DFT results

At the HSE06 level, In3B5P6As2 (space group R3m) shows a theoretical E_gap of 0.0 eV. At the LDA level, Ba2CaNAs (space group P4/mmm) shows a theoretical E_gap of 0.0 eV. At the PBEsol level, the hafnium tin silicide Hf6SnSi (space group Pm-3) shows a theoretical E_gap of 0.0 eV. According to HSE06, B2PAs (space group I-42d) has a theoretical E_gap of 1.9 eV.